With DFT-r2SCAN, we obtain for the amorphous-SiO₂/mostly crystalline HfO₂ interface with an oxide layer of Al and Ca in a 50:50 ratio at a dose of 3.6×10¹⁴ cations per cm² (remark: a learned potential made the glass; this method failed its lab check) a threshold voltage shift of -0.305 V, a Δt (thickness added to the stack) of 1.058 angstrom and an excess energy per cation over the crystalline oxide of -0.191 eV.
With DFT-HSE06, we obtain for interstitial H at the Al(001)/Si(001) interface (1.69×10¹⁴ per cm²) (remark: an idealized interface; the same calculation in r2SCAN failed its lab check) a ΔSBH for electrons (doped − undoped) of 0.00 eV.